We ran r2SCAN+rVV10 on BaPdP (space group P21/c) and found that its shear modulus G is 28 GPa and its E-modulus is 74 GPa.
We ran r2SCAN+rVV10 on CsGeTe2 (space group P21/c) and found that its shear modulus G is 8 GPa and its E-modulus is 19 GPa.
We ran DFT-r2SCAN on Ba2SnSbO6 (space group Fm-3m) and found that its shear modulus G is 88 GPa and its E-modulus is 219 GPa.
We ran DFT-r2SCAN on rhombohedral SnGeTe2 (space group R3m, #160) and found that its shear modulus G is 20 GPa and its E-modulus is 50 GPa.
We ran DFT-r2SCAN on rhombohedral SnCa2Li6S6 (space group R-3, #148) and found that its shear modulus G is 34 GPa and its E-modulus is 83 GPa.
We ran DFT-PBEsol on tetragonal Ni2LiP2 (space group I4/mmm, #139) and found that its shear modulus G is 47 GPa and its E-modulus is 125 GPa.
We ran r2SCAN+rVV10 on AgAuHg (space group P3m1) and found that its shear modulus G is 18 GPa and its E-modulus is 51 GPa.
When tetragonal VTi4C4 (space group I4/m, #87) is calculated with DFT-r2SCAN, the shear modulus G is 161 GPa and the E-modulus is 386 GPa.
We ran DFT-r2SCAN on chalcopyrite NaPN2 (space group I-42d) and found that its shear modulus G is 93 GPa and its E-modulus is 228 GPa.
When cubic Sr6CBi2 (space group Fm-3m, #225) is calculated with DFT-r2SCAN, the shear modulus G is 22 GPa and the E-modulus is 52 GPa.
We ran r2SCAN+rVV10 on rhombohedral Ag3Rb11O5 (space group R3m, #160) and found that its shear modulus G is 11 GPa and its E-modulus is 28 GPa.
In experiments on LiAlSi2O6 (C2/c), the shear modulus is 72 GPa (spodumene, single crystal, 298 K, isotropic aggregate value). In experiments on LiAlSi2O6 (keatite type, P41212), the Young's modulus is 118 GPa (ceramic). When LiAlSi2O6 (space group C2/c) is calculated with DFT-r2SCAN, the shear modulus G is 85 GPa and the E-modulus is 215 GPa.